| formula | space group | system | functional | result |
|---|---|---|---|---|
| VInBaF6 | #156 | - | PBEsol+DMFT | maximum long-time d-shell magnetic moment in the paramagnetic phase 1.963 μ_B; largest unscreened (instantaneous) d-shell local moment 2.081 μ_B |
| HfZr2Fe2Co7 | C2 | - | PBEsol+DMFT | maximum long-time d-shell magnetic moment in the paramagnetic phase 1.229 μ_B; largest unscreened (instantaneous) d-shell local moment 2.112 μ_B; quasiparticle mass enhancement 2.047 |
| TaWVC3 | #156 | Sn_V, 1 in every 4 substituted | PBEsol+DMFT | maximum long-time d-shell magnetic moment in the paramagnetic phase 0.399 μ_B; largest unscreened (instantaneous) d-shell local moment 1.814 μ_B |
| Ni2CoFe (11-20) surface | #164 | film thickness 6.2 Å | PBEsol+DMFT | maximum long-time d-shell magnetic moment in the paramagnetic phase 2.765 μ_B; largest unscreened (instantaneous) d-shell local moment 2.905 μ_B |
| GaNb2C MAX phase | - | O_C, 1 in every 8 substituted | PBEsol+DMFT | maximum long-time d-shell magnetic moment in the paramagnetic phase 0.117 μ_B; largest unscreened (instantaneous) d-shell local moment 1.704 μ_B |
| SnMn4Sb3 | #187 | V_Sb^{0} (site 1 of 2), 32 atoms/cell | PBEsol+DMFT | maximum long-time d-shell magnetic moment in the paramagnetic phase 3.267 μ_B; largest unscreened (instantaneous) d-shell local moment 3.453 μ_B |
| Sm2Ru2O7 | Fd-3m | - | PBEsol+DMFT | maximum long-time d-shell magnetic moment in the paramagnetic phase 1.517 μ_B; largest unscreened (instantaneous) d-shell local moment 1.988 μ_B |
| Ga5Fe | #140 | In_Ga (2-fold site), 1 in every 20 substituted | PBEsol+DMFT | maximum long-time d-shell magnetic moment in the paramagnetic phase 0.729 μ_B; largest unscreened (instantaneous) d-shell local moment 1.820 μ_B |
| Cu2Mn2N | #123 | - | PBEsol+DMFT | maximum long-time d-shell magnetic moment in the paramagnetic phase 3.774 μ_B; largest unscreened (instantaneous) d-shell local moment 3.840 μ_B |
| V4SbSe8 | I-4m2 | neutral H interstitial, 26-atom cell | PBEsol+DMFT | maximum long-time d-shell magnetic moment in the paramagnetic phase 1.037 μ_B; largest unscreened (instantaneous) d-shell local moment 2.054 μ_B |
| Ga4Mn2Y (101) surface | #139 | film thickness 4.0 Å | PBEsol+DMFT | maximum long-time d-shell magnetic moment in the paramagnetic phase 3.800 μ_B; largest unscreened (instantaneous) d-shell local moment 3.903 μ_B |
| AgK2As | #63 | Mn_Ag, Mn doping level: 25% | PBEsol+DMFT | maximum long-time d-shell magnetic moment in the paramagnetic phase 4.190 μ_B; largest unscreened (instantaneous) d-shell local moment 4.258 μ_B |
| Ti2MnFeRh2Al2 | P-4m2 | neutral Rh vacancy (site 1 of 2), 32-atom cell | PBEsol+DMFT | maximum long-time d-shell magnetic moment in the paramagnetic phase 1.589 μ_B; largest unscreened (instantaneous) d-shell local moment 2.366 μ_B |
| TiAg2MgSe4 | #82 | - | PBEsol+DMFT | maximum long-time d-shell magnetic moment in the paramagnetic phase 0.000 μ_B; largest unscreened (instantaneous) d-shell local moment 1.450 μ_B |
| RuLi2Br6 | #162 | 2D sheet, 1 monolayer | PBEsol+DMFT | maximum long-time d-shell magnetic moment in the paramagnetic phase 1.775 μ_B; largest unscreened (instantaneous) d-shell local moment 2.162 μ_B |
| WV2IrO8 | Imm2 | - | PBEsol+DMFT | maximum long-time d-shell magnetic moment in the paramagnetic phase 1.606 μ_B; largest unscreened (instantaneous) d-shell local moment 2.041 μ_B |